With DFT-PBEsol, we obtain for an uncharged 180° domain wall in a CuInP2S6-type monolayer of CuYP2S6 (started between two rows of mobile ions, two walls per 4 cells) (remark: not checked against measurements; the wall may be at a saddle, and functionals differ widely) a domain wall energy (negative if stripe domains are favored) of -18.82 meV/Å, a wall width from the steepest gradient between rows of 5.2 Å and a maximum polar displacement within a domain as a fraction of the single-domain value of 1.04.

With r²SCAN+rVV10, we obtain for an uncharged 180° domain wall in an SnS-type monolayer of Pb2STe (Pb and S above, Pb and Te below) (started on a row with a lower metal, two walls per 6 cells) (remark: not checked against measurements; the wall may be at a saddle, and functionals differ widely) a domain wall energy (negative if stripe domains are favored) of 19.46 meV/Å and a maximum polar displacement within a domain as a fraction of the single-domain value of 0.99.